Computed values

1. IrH(PF$_{3}$)$_{4}$ dissociation into IrH(PF$_{3}$)$_{3}$ and PF$_{3}$ on the Si-terminated (011) surface of IrSi (lattice axes b < a < c): rev-vdW-DF2 Ir-P distance in the transition state (breaking bond) 2.98 Å, magnitude of the transition state's imaginary frequency (rigid slab) 44 cm-1, net Bader charge on the adsorbate in the transition state -0.61 e, zero-point correction to the forward barrier -0.06 eV